Simulation summary

HSE12s gives the (112̄0) face of BaSrNCl (R3m, no. 160) (slab thickness = 11.8 Å) an electron affinity of 1.18 eV. PBEsol predicts that Hf substituting for V in TaVPt6 (P4/mmm) (1 in 4) has a substitution energy of -2.37 eV.